- amorphous SiO2 bearing F, in a rearranged configuration, one impact of a neutral 15 eV Ar atom, incident along the normal, aimed at a point 0.1 Å from the highest atom, which is F, on a line that passes 0.10 Å from F 0.8 Å above the top and 1.02 Å from Si 0.4 Å below the top, slab at 0 K, at the moment of the greatest force on the projectile: r²SCAN molecular dynamics (remark: one trajectory, not a mean; a learned potential made the glass) F_projectile 20.7 eV/Å, distance between the projectile and the nearest F atom 1.68 Å, projectile depth d below the host's uppermost atom (d < 0 above it) -2.29 Å